Calculated properties

Q: What does r2SCAN-L give for AgCo (R-3m, rhombohedral) (+1.6% (0001) biaxial strain)?
A: The theoretical band gap is 0.00 eV.

Q: What does HSE06+D3 give for α-carbon monoxide (at 0.5 gigapascals)?
A: The theoretical band gap is 7.86 eV.